Calculated properties

| Crystal | Space group | Functional | Remark | Result |
|---|---|---|---|---|
| Al₄SiO₈ | C2/m, monoclinic | N12 | doubtful | mh* (harmonic average over directions) 5.596 mₑ |
| Al₂CaGe₂O₈ | P3̄, trigonal | SCAN | doubtful | mh* (harmonic average over directions) 5.162 mₑ |
| BaBeSnO4 | Cm | DFT-r2SCAN | - | mh* (harmonic average over directions) 2.740 mₑ |
| Cd4AsP7 | P2 | DFT-PBEsol | doubtful | mh* (harmonic average over directions) 0.634 mₑ |
| ZnCdMg₂S₄ | R3m, rhombohedral | DFT-r2SCAN | - | mh* (harmonic average over directions) 1.186 mₑ |
| CdMgCs₂As₂ | P4̄m2, tetragonal | mBJ | - | mh* (harmonic average over directions) 0.678 mₑ |
| HgCd₂BeSe₄ | Pmm2, orthorhombic | DFT-PBEsol | doubtful | mh* (harmonic average over directions) 0.154 mₑ |
| In6AlN7 | I-4m2 | DFT-r2SCAN | doubtful: the gap is so narrow that the bands may be inverted | mh* (harmonic average over directions) 0.093 mₑ |
| RhLaPoO₆ | P312, trigonal | MGGAC | doubtful | mh* (harmonic average over directions) 2.503 mₑ |
| InSr₂NaI₄Br₂ | P1, triclinic | r2SCAN+D3(BJ)-ATM | - | mh* (harmonic average over directions) 3.591 mₑ; maximum phonon frequency at Γ (simulation cell) 161.6 cm^-1 |
| Sc3Y2GaN6 | P-6m2 | r2SCAN+D3(BJ) | - | mh* (harmonic average over directions) 0.377 mₑ |
| Ba2Mg4Se5S | C2 | rMS-RPBEl | - | mh* (harmonic average over directions) 0.459 mₑ; mixing enthalpy with respect to Immm BaMg₂S₃ and Immm BaMg₂Se₃ 0.846 meV atom⁻¹ |
| Zn₂Mg₄Te₃S₃ | P1, triclinic | r2SCAN+D3(BJ)-ATM | - | mh* (harmonic average over directions) 0.611 mₑ |
| RhNbSi | F4̄3m, cubic | HLE17 | - | mh* (harmonic average over directions) 0.368 mₑ |
| Ag₄C₂S₅O | P1, triclinic | DFT-r2SCAN | doubtful | mh* (harmonic average over directions) 1.139 mₑ |
| Ca₂SiF₈ | C2/m, monoclinic | DFT-PBEsol | doubtful | mh* (harmonic average over directions) 3.230 mₑ |
| Cs₃SbF₆ | R3, rhombohedral | DFT-PBEsol | doubtful | mh* (harmonic average over directions) 4.005 mₑ |
| K2CaMgAs2 | P-4m2 | DFT-r2SCAN | doubtful | mh* (harmonic average over directions) 1.893 mₑ |
| Sn₂Ge₂S₂TeSe | Pm, monoclinic | r2SCAN+rVV10 | - | mh* (harmonic average over directions) 0.997 mₑ; maximum phonon frequency at Γ (simulation cell) 270.6 cm^-1; mixing enthalpy with respect to Pmn21 SnGeSSe and Pmn21 SnGeSTe 4.477 meV atom⁻¹ |
| In2Al3P2Sb3 | R3m | HSEsol | doubtful: the gap is so narrow that the bands may be inverted | mh* (harmonic average over directions) 0.191 mₑ |
| Sr2Ca4TeSe2S3 | C2 | r2SCAN+D3(BJ) | - | mh* (harmonic average over directions) 0.500 mₑ |
| MgVI3Br | C2/m | rVV10 | - | mh* (harmonic average over directions) 2.449 mₑ; Hill shear modulus 11.07 GPa; Hill-averaged Young's modulus 28.28 GPa; maximum phonon frequency at Γ (simulation cell) 244.2 cm^-1; largest local magnetic moment (spin contribution) 2.725 μ_B; mixing enthalpy with respect to P2/m MgVI₄ and P2/m MgVBr₄ 7.847 meV atom⁻¹ |
| Rb2PdH2 | I4/mmm | DFT-r2SCAN | - | mh* (harmonic average over directions) 1.895 mₑ |
| AuCaBaSb | F4̄3m, cubic | DFT-PBEsol | - | mh* (harmonic average over directions) 0.214 mₑ; Hill shear modulus 13.74 GPa; Hill-averaged Young's modulus 37.22 GPa; c11 79.75 GPa; c12 24.16 GPa |